DFT results

r2SCAN run on rhombohedral calcium bismuth oxide (Ca3BiO6) (R-3), Ca_{Bi}^{×} center (site 1 of 2), periodic cell with 40 atoms finished: density of states within about 0.4 eV of the Fermi level = 1.076 states/eV per atom